aluminum nitride, H–Ti defect pair (Hᵢ–Ti(Al)), charge +1, spin 1/2, about Cs symmetry, nucleus: N with 1 H at 1.03 Å, 3 Al at 1.96 to 1.98 Å and 1 Ti at 2.14 Å, 2.14 Å from the atom with the most spin; HSE06 (remark: this charge is never the stable one); isotropic ¹⁴N hfcc: -2.87 MHz; ¹⁴N anisotropic hyperfine constant b (A∥ = a + 2b): 1.00 MHz; e²Qq/h (¹⁴N): 2.29 MHz; η: 0.17; atomic spin population (Voronoi partitioning): 0.030 electrons; site-projected net spin of s character (PAW sphere): -0.001 electrons